Calculated properties

1. amorphous HfO2 with 6.7 OH per nm², reaction Hf(NEtMe)4 → HfC12H32N4(H)* (in which the surface's O-H bond parts, with what it took from the surface in brackets; Hf(NEtMe)4 = tetrakis(ethylmethylamido)hafnium) at a full inhibitor layer of bis(dimethylamino)dimethylsilane (bound by SiMe2(NMe2)2 + H* → SiC4H12N* + C2H7N; 1.7 per nm²), less one molecule per cell,, 1.19 nm² cell, gas at 10 Pa: transition-state theory on ωB97M-V//r²SCAN+rVV10 (remark: not checked against measurements; crowded by its periodic images; one patch of a glass that a learned potential made; with estimated vibrations) log10 of the rate constant of the reaction from the adsorbed state in s⁻¹ (250 °C) 8.6
2. amorphous SiO2 with 4.1 OH/nm², reaction O-H* + MoCl5 → O-MoCl4* + HCl at a full inhibitor layer of butanoic acid (bound by nPrCOOH + OH* → C4H7O2* + H2O; 3.4 per nm²), 1.45 nm² supercell, gas pressure 10 Pa: transition-state theory on optB88-vdW//r²SCAN+rVV10 (remark: not checked against measurements; an unconfirmed saddle; one patch of a glass that a learned potential made; the slab has a lower form; with estimated vibrations) log10 of the rate constant of the reaction from the adsorbed state in s⁻¹ (400 °C) -7.6
3. amorphous Si3N4 with 4.3 NH2 and 4.3 NH per nm², reaction N-[C4H8O]* + HfI4 → N-HfI3* + [C4H8O]I* at a full inhibitor layer of butanal (bound by butanal → C4H8O*; 0.9 per nm²), 1.16 nm² cell, gas at 10 Pa: transition-state theory on HSE06-D3(BJ)//r²SCAN+rVV10 (remark: not checked against measurements; an unconfirmed saddle; its edge-sharing tetrahedra may be unusually reactive; one patch of a glass that a learned potential made; the slab has a lower form; with estimated vibrations) log10 of the rate constant of the reaction from the adsorbed state in s⁻¹ (250 °C) 0.5
4. amorphous Al2O3 with 7.2 OH/nm², reaction Hacac → acac* + H* (by O-H scission; Hacac = acetylacetone (enol)), 1.11 nm² supercell, gas pressure 10 Pa: transition-state theory on HSE06-D3(BJ)//r²SCAN+rVV10 (remark: r2SCAN+rVV10 missed its lab check on sticking probabilities; a lower path may exist; one patch of a glass that a learned potential made; the slab has a lower form; with estimated vibrations) log10 of the rate constant of the reaction from the adsorbed state in s⁻¹ (250 °C) 2.7
5. bare W(110), reaction HfCp(NMe2)3 → Hf(C5H5)(NMe2)2* + NMe2* (HfCp(NMe2)3 = (cyclopentadienyl)tris(dimethylamido)hafnium) at a full inhibitor layer of 1-hexyne (bound by BuCCH → C6H9* + ½ H2; 5.4 per nm²), less one molecule per cell,, 1.48 nm² cell, gas at 10 Pa: transition-state theory on optB88-vdW//r²SCAN+rVV10 (remark: not checked against measurements; from a constrained structure, not a true saddle; with estimated vibrations) log10 of the rate constant of the reaction from the adsorbed state in s⁻¹ (250 °C) -49.6
6. clean ruthenium (0001) surface, reaction SiMe3Cl → SiC2H6* + CH3* + Cl* (SiMe3Cl = chlorotrimethylsilane), 1.01 nm² supercell, gas pressure 10 Pa: transition-state theory on optB88-vdW//r²SCAN+rVV10 (remark: r2SCAN+rVV10 missed its lab check on sticking probabilities; with estimated vibrations) log10 of the rate constant of the reaction from the adsorbed state in s⁻¹ (250 °C) 5.5